Calculations on tetragonal Fe3Sn [I4/mmm, no. 139] with DFT-r2SCAN yield a field gradient Vzz (Sn) of 0.70 ×10²¹ V/m² and a field gradient's asymmetry (Sn) of 0.00.
With DFT-r2SCAN, we obtain for MgPt7Ge2 [I4/mmm] a states at the Fermi level of 0.49 per eV per atom.
With DFT-r2SCAN, we obtain for tetragonal Sn2TiV5 [P-4m2, no. 115] a states at Fermi level with spin-orbit coupling of 0.54 per eV per atom.
With r2SCAN+U, we obtain for rhombohedral CrMoO6V2 [R3, no. 146] an electron mass (along c) of 42 m_e.
With DFT-r2SCAN, we obtain for tetragonal F6K2LiRu [I4/mmm, no. 139] a distance to the next valence band of its spin of 0.00 eV.
With DFT-r2SCAN, we obtain for monoclinic PdPuS3Sr [P21/m, no. 11] a magnetisation of 0.37 T and a spin polarisation at Fermi level of 87 %.
With DFT-r2SCAN, we obtain for orthorhombic O4Pb2Pt [Pbam, no. 55] a mean electron effective mass of 0.35 m_e.
With r2SCAN+rVV10 shifted to the HSE06 gap, we obtain for orthorhombic ClPaS2 [Cmcm, no. 63] a refractive index at 589 nm (along a) of 3.43, a refractive index at 589 nm (along b) of 2.83 and a refractive index at 589 nm (along c) of 3.69.
With DFT-r2SCAN, we obtain for cubic CuSe4Ti2 [Fd-3m, no. 227] a colour CIELAB (L*) of 69, a colour CIELAB (a*) of -6, a colour CIELAB (b*) of 14 and a colour CIELAB (C*) of 16.
Calculations on Sr2HfSnO6 [P21/c] with DFT-r2SCAN yield a mean electron effective mass of 0.41 m_e.
With DFT-r2SCAN, we obtain for trigonal FrGaO8S2 [P-3, no. 147] a field gradient Vzz (Fr) of 4.96 ×10²¹ V/m², a field gradient's asymmetry (Fr) of 0.00, a field gradient Vzz (Ga) of 0.016 ×10²¹ V/m², a field gradient's asymmetry (Ga) of 0.00, a quadrupole coupling size (Ga) of 0.066 MHz and a highest NQR line (Ga) of 0.033 MHz.
With r2SCAN+rVV10 shifted to the HSE06 gap, we obtain for Rb3Sc2TiTe6 [C2/m] a refractive index at 589 nm (perpendicular to the ab plane) of 2.68, a refractive index at 589 nm (at 13° from b) of 3.26 and a refractive index at 589 nm (at 13° from a) of 3.31.
Calculations on tetragonal MgPdPt6 [P4/mmm, no. 123] with DFT-r2SCAN yield a states at Fermi level with spin-orbit coupling of 1.15 per eV per atom.
With r2SCAN shifted to the HSE06 gap, we obtain for Zn2GeSe4 [I-42m] a refractive index at long wavelengths of 2.57, an electronic permittivity of 6.61, a refractive index at 589 nm of 2.80, a birefringence at long wavelengths of 0.014, a birefringence at 589 nm of 0.001 and an onset of direct absorption at 1 per μm of 2.59 eV.
Calculations on monoclinic BaEu2F8 [C2/m, no. 12] with DFT-r2SCAN yield an electrons per atom (filled shells, F 2p) of 5.6 and a band centre from the valence band top (filled shells, F 2p) of -2.54 eV.
With r2SCAN+U, we obtain for orthorhombic MgMoO4Zn [Imma, no. 74] a mean Bader charge (Mg) of 1.75 e, a mean Bader charge (Zn) of 1.34 e, a mean Bader charge (Mo) of 2.31 e and a mean Bader charge (O) of -1.35 e.
With DFT-r2SCAN, we obtain for tetragonal RhSn5Sr [P4/mmm, no. 123] a colour CIELAB (L*) of 83, a colour CIELAB (a*) of -1, a colour CIELAB (b*) of 0.00 and a colour CIELAB (C*) of 1.
Calculations on YSc2Cu2Ga2 [R-3m] with DFT-r2SCAN yield an electrons per atom (filled shells, Y 4d) of 1.9, a band centre from the Fermi level (filled shells, Y 4d) of -2.28 eV, an electrons per atom (filled shells, Sc 3d) of 1.9, a band centre from the Fermi level (filled shells, Sc 3d) of -1.58 eV, an electrons per atom (filled shells, Cu 3d) of 9.7 and a band centre from the Fermi level (filled shells, Cu 3d) of -3.28 eV.
Calculations on cubic FeMnTi2 [Fm-3m, no. 225] with DFT-r2SCAN yield a mean Bader basin volume (Ti) of 10.7 Å³, a mean Bader basin volume (Mn) of 17.2 Å³ and a mean Bader basin volume (Fe) of 17.6 Å³.
With DFT-r2SCAN, we obtain for tetragonal CdGa4MgS8 [P-4, no. 81] an energy above hull of 4 meV/atom, a cohesive energy of 3.66 eV/atom and a density of 3.53 g/cm³.
With DFT-r2SCAN, we obtain for rhombohedral P2SrZr [R-3m, no. 166] an electrons per atom (filled shells, Zr 4d) of 2.7, an electrons per atom (filled shells, P 3p) of 4.3 and a band centre from the Fermi level (filled shells, P 3p) of -2.29 eV.
Calculations on monoclinic C13H11N [P21, no. 4] with r2SCAN+rVV10 yield a computed band gap of 3.14 eV.
With DFT-HSE06, we obtain for Zn3(VO)2(PO4)4 [Fmm2] a computed band gap of 3.10 eV.
With DFT-r2SCAN, we obtain for Ba2Al3Ge [Pmm2] a mean Bader charge (Ba) of 1.21 e, a mean Bader charge (Al) of -0.11 e and a mean Bader charge (Ge) of -2.09 e.
With DFT-r2SCAN, we obtain for the 99Ru Mössbauer spectrum of TaRu3 [I4/mmm] a mean isomer shift against Ru metal of 0.02 mm/s.
With DFT-r2SCAN, we obtain for tetragonal AgAu2Zn2 [P4/mbm, no. 127] an elastic constant (C11) of 141 GPa, an elastic constant (C12) of 103 GPa, an elastic constant (C13) of 108 GPa, an elastic constant (C33) of 170 GPa, an elastic constant (C44) of 47.3 GPa and an elastic constant (C66) of 20.4 GPa.
With DFT-r2SCAN, we obtain for tetragonal AlGe4Sr2Zn3 [P-4m2, no. 115] an interband ε2 (3 eV) of 23 and an interband ε2 (5 eV) of 7.2.
Calculations on Cu3SF2 [Imm2] with DFT-r2SCAN yield a permittivity at 633 nm (ε1) of 4.2 and a permittivity at 633 nm (ε2) of 3.3.
With DFT-r2SCAN, we obtain for orthorhombic Br2CuLi4N [Immm, no. 71] a quadrupole coupling size (Cu) of 55.4 MHz, a highest NQR line (Cu) of 27.8 MHz, a field gradient Vzz (N) of 3.15 ×10²¹ V/m², a field gradient's asymmetry (N) of 0.22, a quadrupole coupling size (N) of 1.56 MHz and a highest NQR line (N) of 1.25 MHz.
Calculations on C4H10Bi [P21/c] with r2SCAN+rVV10 yield an electron mass (at 2° from c) of 0.72 m_e, an electron mass (along b) of 1.3 m_e and an electron mass (at 2° from the normal to the bc plane) of 12 m_e.
With DFT-r2SCAN, we obtain for hexagonal FeSn2Ta6 [P-62m, no. 189] an electrons per atom (filled shells, Ta 5d) of 4.1, a band centre from the Fermi level (filled shells, Ta 5d) of -2.31 eV, an electrons per atom (filled shells, Fe 3d) of 6.8, a band centre from the Fermi level (filled shells, Fe 3d) of -2.32 eV, an electrons per atom (filled shells, Sn 5s) of 1.2 and a band centre from the Fermi level (filled shells, Sn 5s) of -8.80 eV.
With r2SCAN+rVV10, we obtain for phosphammite (H9N2O4P) an electrons per atom (filled shells, O 2p) of 5.1 and a band centre from the valence band top (filled shells, O 2p) of -2.29 eV.